DFT results

Calculations on MgCoAu₂B (No. 123) with PET-OMat-S (machine-learned potential) yield a volume of 15 Å³ per atom.